Computed values

CH3OH adsorbed on the Mo(321) surface precovered with 3.6 × 10^14 N(CH3)2/cm², periodic surface cell of 1.11 square nanometres by rev-vdW-DF2 -> total net Bader charge summed over the adsorbate atoms -0.12 e, adsorbate-induced work function change -0.11 eV, harmonic ν_max of the adsorbate 3214 1/cm
OOH adsorbed on the Rh(111) surface precovered with 3.0 × 10^14 PF3/cm², periodic surface cell of 1.01 square nanometres by rev-vdW-DF2 (remark: an adsorbed state may be short-lived) -> total net Bader charge summed over the adsorbate atoms -0.54 e, adsorbate-induced work function change -0.05 eV, harmonic ν_max of the adsorbate 3584 1/cm